Formula & Space group & Theory & Volume per atom [Å^3/atom] \\
\hline
Al$_{9}$Ag$_{2}$CuTi$_{3}$ & R3 & EAM (force field) & 19.3 \\
Nb5Al3 & I4/mcm & r2SCAN+D3(BJ)-ATM & 17.0 \\